## BaS2O7 (P1)
an optimally tuned hybrid (PBE-based, with a spin-orbit correction) results
theoretical energy difference ΔE_g between the smallest direct and fundamental band gaps using the optimally tuned (OT) hybrid: 0.07 eV

## Ba2LuO3Br (P4/nmm)
an optimally tuned hybrid (PBE-based, with a spin-orbit correction) results
theoretical energy difference ΔE_g between the smallest direct and fundamental band gaps using the optimally tuned (OT) hybrid: 0.00 eV